DFT results

crystal & symmetry & functional & heat of formation [eV/atom] \\
\hline
Zr4AlN2 & Cmcm & r2SCAN & -1.3 \\